Ta-Ir-Bi compound Ta3Ir3Bi2 (P4/nmm) by r²SCAN+rVV10 -> volume 20.5 A^3/atom
potassium titanium nitride (K3Ti3N5) (Cmc21) by HSE06 hybrid DFT -> calculated band gap 2.85 eV